Computed values

Formula & Space group & Case & Theory & Remark & Result \\
\hline
Ti$_3$Al$_7$ & P$\bar{1}$ & Al-site In (In$_{Al}$) (site 3 of 4), 1 in 21 & OFR2 & - & density of states within about 0.4 eV of the Fermi level 0.466 states/eV per atom \\
K$_2$SCl$_4$Br$_2$ & I4/m & - & GGA-PBEsol & - & elastic constant C13 12.20 GPa; elastic constant C33 21.69 GPa; elastic constant C44 7.08 GPa; Poisson's ratio (Hill average) 0.311; longitudinal speed of sound in a polycrystal 2.906 km/s; transverse speed of sound in a polycrystal 1.522 km/s \\
Zn$_3$Mo$_2$O$_9$ & P2$_1$/m & Zn-site Te (Te$_{Zn}$) (site 2 of 3), 1 in 6 & GGA-PBEsol & - & calculated widest gap near the Fermi level 1.279 eV; calculated gap between filled and empty levels 1.279 eV \\
LuYO4 & Cm & (010) surface, 9.1 Å film & r2SCAN+D3(BJ)-ATM & - & electron affinity 1.2 eV \\
Sn5Se4 & P21/c & neutral Se interstitial, 36-atom cell, Sn-rich & r²SCAN & doubtful: it includes the strain energy of another functional's geometry & formation energy 1.9 eV \\
Sc2Cu4Ga3Al & P-4m2 & Ge substituting for Al, 1 in 4 & HISS & - & density of states within about 0.4 eV of the Fermi level 0.363 states/eV per atom \\
AgCu2 & P3112 & (11-20) surface, 8.4 Å film & r2SCAN+SOC & - & work function 4.4 eV \\
NiHfAs$_2$ & Pnma & - & r2SCAN+rVV10 & - & volume 16 Å³/atom \\
Cs$_2$In$_2$As$_2$S & - & (110)-oriented film, about 12 Å thick (on the ordered crystal's own axes), with K for the outermost Cs & SCAN+rVV10 & - & calculated smallest direct gap 1.414 eV \\
CoAgCu & C2/m & neutral Cu-on-Co antisite (Cu$_{Co}$), 36-atom cell, from the pure elements & SevenNet-l3i5 (machine-learned potential) & - & formation energy -0.3 eV \\
Mg3Hf3Zr & P63/m & (0001) surface, 12.3 Å film & HSE & doubtful: it includes the strain energy of another functional's geometry & surface energy 1.4 J/m2 \\
TaAl & I4$_1$/amd & Al-site Ga (Ga$_{Al}$), 1 in 18 & HSE & - & substitution energy 0.1 eV \\
HfMn$_4$Ga & F$\bar{4}$3m & - & MS-PBEl & doubtful: the result may owe much to the strain of another method's geometry & density of states within about 0.4 eV of the Fermi level 1.186 states/eV per atom; spin polarisation near the Fermi level 26.97 %; largest spin moment on one atom 0.987 μB \\
Cs2NaTiF6 & Fm-3m & (110) surface, 9.3 Å film & r²SCAN & - & magnetic moment 0.1 μB/atom \\
Ba2Pb2HfZr3O12 & P-4m2 & - & SevenNet-l3i5 (machine-learned potential) & - & formation energy -2.8 eV/atom \\
K$_2$Sc$_2$Bi$_2$Se & I4/mmm & Se-site Cl (Cl$_{Se}$), 1 in 5 & TM & - & density of states within about 0.4 eV of the Fermi level 0.300 states/eV per atom \\
SrAlSiH(11$\bar{2}$0) & P3m1 & 16.8 Å film & r²SCAN & - & ionization potential 4.1 eV \\
Mo$_4$Al$_3$ & I4/mmm & Mo-site W (W$_{Mo}$) (next to 6 Al and 8 Mo), 1 in 20 & r²SCAN & - & lattice constant a 3.234 Å; lattice constant c 20.48 Å; mean distance from the doped site to its 14 nearest neighbours 2.888 Å; change in volume per atom 0.039 % \\
HfNb$_5$C$_3$N$_3$ & P3m1 & neutral N vacancy (V$_{N}$) (site 1 of 3), 48-atom cell, from the pure elements & vdW-DF3-opt1 & doubtful: it includes the strain energy of another functional's geometry & formation energy 3.3 eV \\
AlInB$_2$Sb$_3$As & Cm & - & v2-sregTM & - & density of states within about 0.4 eV of the Fermi level 0.143 states/eV per atom \\
Mg$_2$HgZnSe$_4$ & I$\bar{4}$2m & Mg-site Cu (Cu$_{Mg}$), 1 in 8 & HSE & - & calculated widest gap near the Fermi level 1.525 eV; calculated gap between filled and empty levels 0.000 eV; net spin moment of the cell 1 μB; largest spin moment on one atom 0.269 μB \\
ZrCo$_2$BSi & I4mm & B-site Al (Al$_{B}$), 1 in 5 & HSE & - & density of states within about 0.4 eV of the Fermi level 0.287 states/eV per atom \\
TaNb$_2$Si$_4$Ge$_2$ & P1 & - & WC & - & density of states within about 0.4 eV of the Fermi level 0.322 states/eV per atom \\
ScInGe2O7 & C2 & neutral In interstitial, 33-atom cell, from the pure elements & MACE-MPA-0 (machine-learned potential) & - & formation energy 2.8 eV \\